Calculated properties

crystal	space group	case	functional	remark	result
YScO₃ (yttrium orthoscandate)	P6₃cm	zirconium replacing scandium (ZrSc)	hybrid DFT (HSE06)	-	(+/0) charge transition level above the VBM 4.17 eV; (+/0) charge transition level below the CBM 0.70 eV; (0/−) charge transition level above the VBM 4.68 eV; (0/−) charge transition level below the CBM 0.19 eV
Y₃ScO₆	R3̄	chlorine replacing oxygen (ClO), crystallographic site 18f, atomic coordinates (0.03, 0.21, 0.4)	r²SCAN with HSE06 band edges	-	emission bandwidth at 300 K for hole capture by a center of charge 0 0.68 eV
Hf₀.₂₅Zr₀.₇₅O₂	Pbca	random alloy	DFT (r2SCAN)	-	V/N 11 Å³ per atom
Ni₃Cu	R3̄m	(101̄1) surface, top layer a half-occupied layer of Cu, then Ni	DFT (r2SCAN)	-	vacuum work function 4.7 eV
Be2TeS	I-42d	P on S's site	r²SCAN with HSE06 band edges	further charges may be stable	number of unpaired electrons in the 0 charge state 1; number of unpaired electrons in the -1 charge state 0.00
HgCd₃Te₄	P4̄m2	(114) surface, top layer HgCd₃Te₄, then HgCd₃Te₄	r²SCAN+rVV10	-	surface energy γ 0.3 J m-2
C (carbon)	Fd3̄m	germanium–vacancy pair (GeC–VC)	hybrid DFT (HSE06)	-	(+/0) charge transition level above the VBM 0.40 eV; (+/0) charge transition level below the CBM 4.90 eV; (0/−) charge transition level above the VBM 1.93 eV; (0/−) charge transition level below the CBM 3.38 eV; (−/2−) charge transition level above the VBM 2.76 eV; (−/2−) charge transition level below the CBM 2.55 eV
SrCF	C2/m	chlorine replacing fluorine (ClF), growth conditions most conducive to defect formation	r²SCAN with HSE06 band edges	-	defect formation energy at the valence band maximum (q = 0) 1.12 eV; defect formation energy at the valence band maximum (q = -1) 6.26 eV; defect formation energy at the valence band maximum (q = -2) 11.69 eV
ZnSiAsP	I2₁2₁2₁	missing silicon atom (VSi)	r²SCAN with HSE06 band edges	further charges may be stable	(2+/+) charge transition level above the VBM 0.33 eV; (2+/+) charge transition level below the CBM 1.49 eV; (+/0) charge transition level above the VBM 0.57 eV; (+/0) charge transition level below the CBM 1.25 eV; (0/2−) charge transition level above the VBM 1.41 eV; (0/2−) charge transition level below the CBM 0.41 eV
PaSbS4	C2/m	-	r²SCAN+rVV10	-	single-layer ionization energy (IE) 6.32 eV; monolayer EA 4.99 eV; out-of-plane distance between a layer's outermost nuclei 2.80 angstrom; layer strain upon isolation from the bulk 0.0 %; bulk interlayer spacing 5.77 angstrom; minimum interlayer atom–atom distance 3.71 angstrom
ZnPdGaO4	C2/m	(001) surface, ending in Ga over Zn and, on the other side, ending in Zn over O	DFT (r2SCAN)	-	mean E_surf 1.33 J m-2; average isotropic surface stress (positive = tensile) -0.4 N/m
KCuZrS₃	Cmcm	nitrogen replacing sulfur (NS), crystallographic site 8f, atomic coordinates (0, 0.38, 0.55)	hybrid DFT (HSE06)	-	(0/−) charge transition level above the VBM 0.01 eV; (0/−) charge transition level below the CBM 1.48 eV
Cu₂Al₂Te₃S	C2	(110) surface, top layer Te, then Al, from the bulk band edges	hybrid DFT (HSE06)	-	ionization energy 5.8 eV
Nb2AlC MAX phase	P63/mmc	neutral Nb vacancy, Nb-rich	DFT (r2SCAN)	-	energy of formation with atoms fixed at their unrelaxed positions 4.40 eV; net moment change 0.0 μB
cubic yttrium(III) oxide	Ia3̄	calcium–calcium defect pair (CaY–CaY)	hybrid DFT (HSE06)	the host may rearrange around Ca_Y–Ca_Y(+1)	(+/0) charge transition level above the VBM 0.40 eV; (+/0) charge transition level below the CBM 5.26 eV
La₂Mo₃O₁₂ (lanthanum(III) molybdate)	C2/c	(110) surface, top layer O, then a half-occupied layer of O, MoO, a half-occupied layer of O and O	DFT (r2SCAN)	-	surface energy γ 0.5 J m-2